Calculated properties

According to r2SCAN with a full core hole, an O atom (neighbours Zn at 1.99 Å (which has 4 O), In at 2.13 Å (5 O), In at 2.29 Å (5 O), In at 2.37 Å (6 O)) in amorphous InGaZnO4 (cooled at 270 K/ps) (defect-free, quenched sample 3, 1 eV broadening, energy scale calibrated to ZnO's measured peak) (remark: such values missed their lab check; a learned potential made the glass) has a leading-edge position of the O K-edge XAS at σ_abs = 0.25 Mb of 531.41 eV, a spectral centroid Ec of the oxygen K-edge absorption in the range 528 to 548 eV of 537.97 eV, an O K-edge NEXAFS peak position (1st of 4) of 533.1 eV, an O K-edge absorption peak energy (2nd of 4 peaks) of 535.9 eV, an O K-edge XANES peak position (peak 3 of 4) of 538.0 eV and an O K-edge XAS peak position (4th of 4 peaks) of 544.6 eV.